Calculated properties

glassy (ZnO)0.75(In2O3)0.25 by r²SCAN+rVV10 (remark: a learned potential made the glass) -> phonon heat capacity Cv(500 K) in the harmonic approximation 0.483 J/(g K), phonon heat capacity Cv(600 K) in the harmonic approximation 0.495 J/(g K)
melt-quenched amorphous Co51Fe17B32 (at.%) by r²SCAN (remark: a learned potential made the glass) -> phonon heat capacity Cv(500 K) in the harmonic approximation 0.537 J/(g K), phonon heat capacity Cv(600 K) in the harmonic approximation 0.550 J/(g K)
glassy (SnO2)0.689(ZnO)0.219(Al2O3)0.093 by r²SCAN+rVV10 (remark: a learned potential made the glass) -> phonon heat capacity Cv(500 K) in the harmonic approximation 0.499 J/(g K), phonon heat capacity Cv(600 K) in the harmonic approximation 0.516 J/(g K)
amorphous Sb36Ge31Se33 by r²SCAN+rVV10 (remark: a learned potential made the glass) -> phonon heat capacity Cv(100 K) in the harmonic approximation 0.199 J/(g K), phonon heat capacity Cv(150 K) in the harmonic approximation 0.232 J/(g K), phonon heat capacity Cv(200 K) in the harmonic approximation 0.247 J/(g K), phonon heat capacity Cv(250 K) in the harmonic approximation 0.254 J/(g K), phonon heat capacity Cv(300 K) in the harmonic approximation 0.259 J/(g K), phonon heat capacity Cv(400 K) in the harmonic approximation 0.264 J/(g K)
an amorphous solid of 24.7% Li2O, 75.3% B2O3 by moles by r²SCAN+rVV10 (remark: a learned potential made the glass) -> phonon heat capacity Cv(500 K) in the harmonic approximation 1.37 J/(g K), phonon heat capacity Cv(600 K) in the harmonic approximation 1.48 J/(g K)
amorphous Hf58Y20Nb16Zr6 oxide by r²SCAN+rVV10 (remark: a learned potential made the glass) -> phonon heat capacity Cv(500 K) in the harmonic approximation 0.384 J/(g K), phonon heat capacity Cv(600 K) in the harmonic approximation 0.396 J/(g K)
glassy Si0.95Zr0.05ON0.667 by r²SCAN+rVV10 (remark: a learned potential made the glass; the cells have voids) -> phonon heat capacity Cv(500 K) in the harmonic approximation 0.916 J/(g K), phonon heat capacity Cv(600 K) in the harmonic approximation 0.980 J/(g K)
amorphous Si69Al31 oxynitride with 40% N by r²SCAN+rVV10 (remark: a learned potential made the glass) -> phonon heat capacity Cv(100 K) in the harmonic approximation 0.206 J/(g K), phonon heat capacity Cv(150 K) in the harmonic approximation 0.365 J/(g K), phonon heat capacity Cv(200 K) in the harmonic approximation 0.507 J/(g K), phonon heat capacity Cv(250 K) in the harmonic approximation 0.628 J/(g K), phonon heat capacity Cv(300 K) in the harmonic approximation 0.729 J/(g K), phonon heat capacity Cv(400 K) in the harmonic approximation 0.878 J/(g K)
glassy (SnO2)0.528(ZnO)0.228(WO3)0.207(Ga2O3)0.036 by r²SCAN+rVV10 (remark: a learned potential made the glass) -> phonon heat capacity Cv(100 K) in the harmonic approximation 0.164 J/(g K), phonon heat capacity Cv(150 K) in the harmonic approximation 0.239 J/(g K), phonon heat capacity Cv(200 K) in the harmonic approximation 0.297 J/(g K), phonon heat capacity Cv(250 K) in the harmonic approximation 0.340 J/(g K), phonon heat capacity Cv(300 K) in the harmonic approximation 0.373 J/(g K), phonon heat capacity Cv(400 K) in the harmonic approximation 0.415 J/(g K)
melt-quenched amorphous Fe70Cr9P21 (at.%) by r²SCAN (remark: a learned potential made the glass) -> phonon heat capacity Cv(100 K) in the harmonic approximation 0.257 J/(g K), phonon heat capacity Cv(150 K) in the harmonic approximation 0.351 J/(g K), phonon heat capacity Cv(200 K) in the harmonic approximation 0.401 J/(g K), phonon heat capacity Cv(250 K) in the harmonic approximation 0.431 J/(g K), phonon heat capacity Cv(300 K) in the harmonic approximation 0.448 J/(g K), phonon heat capacity Cv(400 K) in the harmonic approximation 0.467 J/(g K)
amorphous As27Ge21Si18Se34 by r²SCAN+rVV10 (remark: a learned potential made the glass) -> phonon heat capacity Cv(100 K) in the harmonic approximation 0.225 J/(g K), phonon heat capacity Cv(150 K) in the harmonic approximation 0.280 J/(g K), phonon heat capacity Cv(200 K) in the harmonic approximation 0.311 J/(g K), phonon heat capacity Cv(250 K) in the harmonic approximation 0.329 J/(g K), phonon heat capacity Cv(300 K) in the harmonic approximation 0.340 J/(g K), phonon heat capacity Cv(400 K) in the harmonic approximation 0.352 J/(g K)
glassy (TiO2)0.623(HfO2)0.284(Ta2O5)0.093 by r²SCAN+rVV10 (remark: a learned potential made the glass) -> phonon heat capacity Cv(100 K) in the harmonic approximation 0.157 J/(g K), phonon heat capacity Cv(150 K) in the harmonic approximation 0.245 J/(g K), phonon heat capacity Cv(200 K) in the harmonic approximation 0.317 J/(g K), phonon heat capacity Cv(250 K) in the harmonic approximation 0.370 J/(g K), phonon heat capacity Cv(300 K) in the harmonic approximation 0.410 J/(g K), phonon heat capacity Cv(400 K) in the harmonic approximation 0.462 J/(g K)